Computed values

compound; symmetry; case; observed; functional; result
Mg2Sn2AsP3; C2; -; -; r2SCAN+rVV10; lattice thermal conductivity along the most conductive direction at 300 K (BTE, r2SCAN) 16.09 W m⁻¹ K⁻¹
NbI2Cl2; Immm; -; -; r2SCAN+rVV10; lattice thermal conductivity along the most conductive direction at 300 K (BTE, r2SCAN) 4.22 W m⁻¹ K⁻¹
zinc-blende CdSe; -; -; -; r2SCAN+rVV10; lattice thermal conductivity along the most conductive direction at 300 K (BTE, r2SCAN) 6.96 W m⁻¹ K⁻¹
Cu2In2Se3S; C2; -; -; r2SCAN+rVV10; lattice thermal conductivity along the most conductive direction at 300 K (BTE, r2SCAN) 7.35 W m⁻¹ K⁻¹
Cs2ZnZrSe4; Fddd; -; -; r2SCAN+rVV10; lattice thermal conductivity along the most conductive direction at 300 K (BTE, r2SCAN) 1.40 W m⁻¹ K⁻¹
α-Mg2C3; -; -; -; DFT (r2SCAN); "lattice thermal conductivity along the most conductive direction at 300 K (BTE, r2SCAN) 33.24 W m⁻¹ K⁻¹; κL(isotopically pure)/κL(natural) − 1 (r2SCAN, 300 K) 5.2 %"
CuBeGaSe3 (copper beryllium gallium selenide); I-42d; temperature: 300; -; DFT (r2SCAN); "lattice thermal conductivity along the most conductive direction at 300 K (BTE, r2SCAN) 9.72 W m⁻¹ K⁻¹; isotopically pure average lattice thermal conductivity at 300 K (r2SCAN, BTE) 9.09 W m⁻¹ K⁻¹; τ_4ph⁻¹/τ_tot⁻¹ for heat-carrying modes (r2SCAN-BTE, T = 300 K) 9.2 %; r2SCAN BTE mean free path Λ50 at 50% thermal conductivity accumulation at 300 K 218.8 nm; κL along a at 300 K (BTE, r2SCAN) 9.72 W m⁻¹ K⁻¹; b-axis κl at T = 300 K obtained by solving the BTE with the r²SCAN functional 9.72 W m⁻¹ K⁻¹"
ZnTe (zinc telluride); F-43m; temperature: 300; thermal conductivity = 0.18 W/(cm K) (cubic, 300 K); r2SCAN+rVV10; "lattice thermal conductivity along the most conductive direction at 300 K (BTE, r2SCAN) 20.56 W m⁻¹ K⁻¹; isotopically pure average lattice thermal conductivity at 300 K (r2SCAN, BTE) 21.50 W m⁻¹ K⁻¹; τ_4ph⁻¹/τ_tot⁻¹ for heat-carrying modes (r2SCAN-BTE, T = 300 K) 26.8 %; r2SCAN BTE mean free path Λ50 at 50% thermal conductivity accumulation at 300 K 457.7 nm; κL along a at 300 K (BTE, r2SCAN) 20.56 W m⁻¹ K⁻¹; b-axis κl at T = 300 K obtained by solving the BTE with the r²SCAN functional 20.56 W m⁻¹ K⁻¹"
BaGa2Se4 (barium gallium selenide); P1; temperature: 300; -; DFT (r2SCAN); "lattice thermal conductivity along the most conductive direction at 300 K (BTE, r2SCAN) 1.62 W m⁻¹ K⁻¹; isotopically pure average lattice thermal conductivity at 300 K (r2SCAN, BTE) 1.27 W m⁻¹ K⁻¹; τ_4ph⁻¹/τ_tot⁻¹ for heat-carrying modes (r2SCAN-BTE, T = 300 K) 9.0 %; r2SCAN BTE mean free path Λ50 at 50% thermal conductivity accumulation at 300 K 29.9 nm; κL along a at 300 K (BTE, r2SCAN) 1.45 W m⁻¹ K⁻¹; b-axis κl at T = 300 K obtained by solving the BTE with the r²SCAN functional 1.60 W m⁻¹ K⁻¹"
Ca3GeN3; R-3; -; -; DFT (r2SCAN); lattice thermal conductivity along the most conductive direction at 300 K (BTE, r2SCAN) 7.13 W m⁻¹ K⁻¹
NaGaO2 (sodium gallium oxide); Pna21; -; -; DFT (r2SCAN); "lattice thermal conductivity along the most conductive direction at 300 K (BTE, r2SCAN) 10.52 W m⁻¹ K⁻¹; κL(isotopically pure)/κL(natural) − 1 (r2SCAN, 300 K) 0.54 %"
wurtzite GaN; -; -; -; DFT (r2SCAN); lattice thermal conductivity along the most conductive direction at 300 K (BTE, r2SCAN) 232.45 W m⁻¹ K⁻¹
BaNd2ZnS5; I4/mcm; -; -; DFT (r2SCAN); lattice thermal conductivity along the most conductive direction at 300 K (BTE, r2SCAN) 1.42 W m⁻¹ K⁻¹
LaZnGeH; P3m1; -; -; r2SCAN+rVV10; lattice thermal conductivity along the most conductive direction at 300 K (BTE, r2SCAN) 10.93 W m⁻¹ K⁻¹
stannite Cu2HgGeS4; I-42m; -; -; DFT (r2SCAN); "lattice thermal conductivity along the most conductive direction at 300 K (BTE, r2SCAN) 2.28 W m⁻¹ K⁻¹; isotopically pure average lattice thermal conductivity at 300 K (r2SCAN, BTE) 1.93 W m⁻¹ K⁻¹; τ_4ph⁻¹/τ_tot⁻¹ for heat-carrying modes (r2SCAN-BTE, T = 300 K) 25.9 %; r2SCAN BTE mean free path Λ50 at 50% thermal conductivity accumulation at 300 K 68.2 nm; κL along a at 300 K (BTE, r2SCAN) 2.28 W m⁻¹ K⁻¹; b-axis κl at T = 300 K obtained by solving the BTE with the r²SCAN functional 2.28 W m⁻¹ K⁻¹"
zinc-blende BeS; F-43m; -; -; DFT (r2SCAN); lattice thermal conductivity along the most conductive direction at 300 K (BTE, r2SCAN) 149.84 W m⁻¹ K⁻¹
BeGeAsP; Cc; -; -; DFT (r2SCAN); lattice thermal conductivity along the most conductive direction at 300 K (BTE, r2SCAN) 50.62 W m⁻¹ K⁻¹
MgZn7O8; P3m1; -; -; DFT (r2SCAN); lattice thermal conductivity along the most conductive direction at 300 K (BTE, r2SCAN) 32.36 W m⁻¹ K⁻¹
langasite-type Ba3Ga3TaSi2O14; -; -; -; DFT (r2SCAN); lattice thermal conductivity along the most conductive direction at 300 K (BTE, r2SCAN) 3.72 W m⁻¹ K⁻¹
α-Ga2O3; -; -; -; DFT (r2SCAN); "lattice thermal conductivity along the most conductive direction at 300 K (BTE, r2SCAN) 16.95 W m⁻¹ K⁻¹; κL(isotopically pure)/κL(natural) − 1 (r2SCAN, 300 K) 0.81 %"
Mg2NbN3; C2/c; -; -; DFT (r2SCAN); "lattice thermal conductivity along the most conductive direction at 300 K (BTE, r2SCAN) 31.97 W m⁻¹ K⁻¹; isotopically pure average lattice thermal conductivity at 300 K (r2SCAN, BTE) 20.22 W m⁻¹ K⁻¹; τ_4ph⁻¹/τ_tot⁻¹ for heat-carrying modes (r2SCAN-BTE, T = 300 K) 4.3 %; r2SCAN BTE mean free path Λ50 at 50% thermal conductivity accumulation at 300 K 107.3 nm; κL along a at 300 K (BTE, r2SCAN) 27.28 W m⁻¹ K⁻¹; b-axis κl at T = 300 K obtained by solving the BTE with the r²SCAN functional 13.96 W m⁻¹ K⁻¹"
cinnabar-type HgSe; -; -; -; r2SCAN+rVV10; lattice thermal conductivity along the most conductive direction at 300 K (BTE, r2SCAN) 0.80 W m⁻¹ K⁻¹
Cu2MgSnTe4; I-42m; -; -; DFT (r2SCAN); lattice thermal conductivity along the most conductive direction at 300 K (BTE, r2SCAN) 6.40 W m⁻¹ K⁻¹
chalcopyrite ZnSnAs2; -; -; -; r2SCAN+rVV10; "lattice thermal conductivity along the most conductive direction at 300 K (BTE, r2SCAN) 18.68 W m⁻¹ K⁻¹; increase in lattice thermal conductivity on isotopic purification at 300 K (dispersion-corrected r2SCAN) 2.7 %"